Calculated properties

[r2SCAN+rVV10] TMS-functionalized α-cristobalite SiO2(101) with 2.4 O-TMS and 2.4 OH per nm², C atom (in a molecule with no bond to the surface; bonded to 3 H and C; one of 6 alike) of intact adsorbed W(NtBu)2(NMe2)2, coverage 0.61 per nm² (remark: one of several forms of this termination): bond length C-H = 1.09 Å, bond length C-C = 1.53 Å, height above the adsorbate-free surface's top heavy atom = 3.5 Å
[HISS + one-dimensional multiphonon theory with HSE06 coupling] monoclinic HfO2 (P21/c), vacancy of O next to interstitial H, on the O site with 4 Hf neighbours at a mean 2.20 Å, net spin 1 μB at charge 0 and 0 μB at charge -1, in a metastable form at charge 0 (remark: one charge is never the lowest (negative U); one vibration describes it poorly; other routes probably dominate; such values missed their lab check badly, and real capture can be far faster): direct multiphonon capture cross-section at 300 K (electron capture at charge 0) = 2.2e-17 cm²